MoC/HfO2/SiO2 (t_HfO2 = 2.4 nm, t_SiO2 = 0.7 nm, cap plane: 1 Al)
functional: VASP (PBE)
threshold voltage (Vt): -0.223 V
log₁₀(J_gate): -4.04 A/cm²
channel charge per unit area: 13.5 10¹²/cm²
effective workfunction: 3.99 eV

ScAlN2 (space group P63mc)
functional: HSE
ΔEf: -1.58 eV atom⁻¹